DFT results

[r²SCAN] Au segregated at the Σ5 (210)[001] symmetric tilt grain boundary in bcc Mo, one solute atom per 0.89 nm² (remark: not checked against measurements): E_seg^FS (substitutional site in bulk Mo → most stable site on either fracture surface, negative = bound) = -2.62 eV
[r²SCAN] interfacial Sc at coincident Mo(110)/TiN(001), one solute atom per 0.84 nm², matched at 12:10 surface cells, rotated by 26.2°, TiN strained by -1.9% and -4.1% (remark: not checked against measurements; an idealized interface, with no sites tried inside the TiN; the fracture surfaces are metastable): ΔE_seg (free surface) for a solute moving from a bulk Mo substitutional site onto the Mo fracture surface, negative if bound = -1.49 eV
[r²SCAN] Sn at the Mo/TaN coincidence phase boundary, (110) plane of Mo against the Ta-terminated (0001) plane of WC-type TaN, one solute atom per 1.05 nm², matched at 15:14 surface cells, rotated by 0.4°, TaN strained by 1.4% and -0.7% (remark: not checked against measurements; an idealized interface, with no sites tried inside the TaN; the host has moments that may be an artifact): E_seg,FS (solute, bulk Mo substitutional site to TaN fracture surface, negative if bound) = -1.85 eV
[r²SCAN] Ru-decorated Mo(110)–bcc Ta(110) coincidence interface, one solute atom per 0.63 nm², matched at 9:8 surface cells, rotated by 19.5°, Ta strained by 1.1% and 1.1% (remark: not checked against measurements; an idealized interface, with no sites tried inside the Ta; an atom of the conductor has entered the other material): impurity segregation energy at the cleaved Ta surface with respect to a substitutional site in the Mo bulk (negative values favour segregation) = -2.01 eV